HSE06 on r2SCAN geometries predicts that an O atom (bonded to 1 In, 1 Ga and 1 Zn; to 1 In, 1 Ga and 2 Zn without the defect; 2.39 Å from the defect) at an O vacancy (charge +2; the missing O was bonded to 3 In and 1 Ga; nearest metals In at 2.2 Å, Ga at 2.2 Å, In at 2.4 Å, In at 2.9 Å and Zn at 3.5 Å) in am-InGaZnO4 (remark: such values missed their lab check; a learned potential made the glass) has a nuclear quadrupole coupling constant C_Q of ¹⁷O of 5.41 MHz.